{"formula": "Nb2TaHfN4", "sg": "C2/m", "case": "+2% uniaxial strain along [100], other dimensions held", "xc": "PET-OMat-S (machine-learned potential)", "energy relative to the unstrained cell [meV/atom]": 5.234, "uniaxial stress, positive in tension [GPa]": 7.393}
{"formula": "WZrTe8", "sg": "P422", "case": "+2.4% uniaxial strain along [110]", "xc": "PET-OMat-S (machine-learned potential)", "energy relative to the unstrained cell [meV/atom]": 2.388, "uniaxial stress, positive in tension [GPa]": 1.008}
{"formula": "rutile TiO2", "sg": "P42/mnm", "case": "+3% biaxial strain in the (100) plane", "xc": "DFT-r2SCAN", "energy relative to the unstrained cell [meV/atom]": 20.31, "mean in-plane stress, positive in tension [GPa]": 10.49}
{"formula": "PtRb2I6", "sg": "Fm-3m", "case": "+3% biaxial strain in the (001) plane, other dimensions held", "xc": "DFT-r2SCAN", "energy relative to the unstrained cell [meV/atom]": 5.112, "mean in-plane stress, positive in tension [GPa]": 0.620}
{"formula": "MgCdF4", "sg": "Cmmm", "case": "-1.5% biaxial strain in the (010) plane", "xc": "DFT-PBE", "energy relative to the unstrained cell [meV/atom]": 5.242, "mean in-plane stress, positive in tension [GPa]": -3.695}
{"formula": "1H-AlCaSi", "case": "+0.5% biaxial strain in the (0001) plane", "xc": "MACE-MPA-0 (machine-learned potential)", "energy relative to the unstrained cell [meV/atom]": 0.646, "mean in-plane stress, positive in tension [GPa]": 0.913}
{"formula": "In4Se3S", "sg": "P3m1", "case": "+2.25% shear strain between [11-20] and [0001]", "xc": "r2SCAN+D3(BJ)", "energy relative to the unstrained cell [meV/atom]": 0.397, "shear stress [GPa]": 0.201}
{"formula": "Zn4Cd3MgO8", "sg": "P3m1", "case": "+2% biaxial strain in the (0001) plane, other dimensions held", "xc": "MACE-MPA-0 (machine-learned potential)", "energy relative to the unstrained cell [meV/atom]": 7.774, "mean in-plane stress, positive in tension [GPa]": 4.278}
{"formula": "CoRu", "sg": "Pm", "case": "-0.75% biaxial strain in the (001) plane", "xc": "SevenNet-l3i5 (machine-learned potential)", "energy relative to the unstrained cell [meV/atom]": 1.859, "mean in-plane stress, positive in tension [GPa]": -3.300}
{"formula": "Fe13Co3", "sg": "P4/mmm", "case": "+1.5% biaxial strain in the (001) plane", "xc": "EAM (force field)", "energy relative to the unstrained cell [meV/atom]": 2.948, "mean in-plane stress, positive in tension [GPa]": 2.741}
{"formula": "NbTaLi2O6", "sg": "C2/m", "case": "-2.4% uniaxial strain along [100]", "xc": "PET-OMat-S (machine-learned potential)", "energy relative to the unstrained cell [meV/atom]": 3.545, "uniaxial stress, positive in tension [GPa]": -3.705}
{"formula": "SnSi5Ge6", "sg": "Pmm2", "case": "-1.5% uniaxial strain along [100]", "xc": "GFN1-xTB (tight binding)", "energy relative to the unstrained cell [meV/atom]": 1.646, "uniaxial stress, positive in tension [GPa]": -1.495}